Computed values

* gaseous ZrF4(OMe2), name: (dimethyl ether)tetrafluorozirconium: ωB97X-D3(BJ) zero-point energy 2.474 eV
* tin-doped ZrO2 in the polar Pca2_1 phase, Sn on 3.12% of cation sites, σ = 0, Zr31SnO64 SQS (one configuration), homogeneous P reversal through P4_2/nmc: DFT (LDA) (remark: the same calculation in r2SCAN+rVV10 missed its lab check; real films switch at far lower fields) intrinsic coercive field from the path's steepest slope (forward) 10.7 MV/cm, intrinsic coercive field from the path's steepest slope (backward) 10.7 MV/cm
* amorphous InGaZnO4 of low density (5.24 g/cm³), In atom (bonded to 6 O; 2.71 Å from the defect) at interstitial H (charge +1; as a hydroxyl; nearest metals Zn at 2.4 Å, Zn at 2.4 Å, In at 2.7 Å, In at 2.7 Å and In at 2.7 Å): HSE06 on r2SCAN geometries (remark: such values missed their lab check, which had only other elements; a learned potential made the glass) quadrupole coupling C_Q of ¹¹⁵In -116 MHz
* clean Si(111)-2×2 adatom surface, reaction SiH2Cl2(g) → SiH2Cl* + Cl* (dissociative adsorption; SiH2Cl goes to the Si rest atom and Cl to the Si adatom) at an adatom and the nearest rest atom (bare Si and bare Si), surface supercell of 1.54 nm²: rev-vdW-DF2//r2SCAN+rVV10 (remark: r2SCAN+rVV10 missed its lab check on barriers) activation barrier (from the adsorbed state) 0.26 eV, transition-state energy (relative to the separated reactants) -0.12 eV, reverse barrier 1.82 eV, overall barrier (largest rise from any state to a later one) 0.26 eV
* gas-phase dissociative electron attachment e⁻ + SnMe3(NC4H8) → SnMe2(NC4H8)⁻ + CH3, ligand: pyrrolidino: r2SCAN-D4//ωB97X-D3(BJ) (remark: not checked against measurements) thermochemical threshold energy at 0 K 0.85 eV
* an isolated pair of neutral Rb and Te atoms, lowest electronic state found, positive if the Te end is positive: scalar-relativistic r2SCAN dipole moment (1.3 Å apart) -0.71 D, dipole moment (1.4 Å apart) -0.90 D, dipole moment (1.5 Å apart) -0.95 D, dipole moment (1.6 Å apart) -0.84 D, dipole moment (1.8 Å apart) -1.78 D, dipole moment (2 Å apart) -4.77 D
* gaseous MoI2, name: molybdenum diiodide: ωB97M-V without VV10//ωB97X-D3(BJ) (remark: not checked against measurements) mean static electronic polarizability 17.7 Å³
* C on O's site near the interface of amorphous Al2O3 on amorphous InGaZnO4, 1.2 Å into the amorphous InGaZnO4 from interface 1: TASK (remark: one site in one model; one charge is only metastable; the glass itself may hold the carrier; includes a wider rearrangement of the stack; the same calculation in HSE06 missed its lab check) transition level above valence band of amorphous InGaZnO4 (+4/+3) 3.44 eV